First-principles data

Q: What does r²SCAN give for InAl3Sb4 [Pmn21]?
A: The formation energy is -0.3 eV atom⁻¹.

Q: What does r²SCAN give for NaSc2Al7C7 [#187]?
A: The ρ is 3.12 g cm⁻³, the energy relative to competing phases is 39 meV atom⁻¹ and the cohesive energy Ec is 5.54 eV atom⁻¹.

Task: estimate the r²SCAN result for Ti6AlSnO [#31].
Answer: formation energy -0.9 eV atom⁻¹

Q: What does r²SCAN give for Sc2CuAu [Fm-3m]?
A: The calculated band-gap energy is 0.0 eV.

Task: estimate the HSE result for RbTaTeO6 [#163].
Answer: calculated band-gap energy 4.0 eV

Q: What does r²SCAN give for Cu15V9O32 [#12]?
A: The shear modulus G is 36 GPa and the Young's modulus is 96 GPa.

Q: What does r²SCAN+U+rVV10 give for hematite (iron sesquioxide)?
A: The formation energy is -1.7 eV atom⁻¹.
Measurements on Fe2O3 (R-3c) find a formation enthalpy of -825.5 kJ/mol (298 K).

Q: What does r²SCAN give for ScCu [#62]?
A: The bulk modulus K is 90 GPa.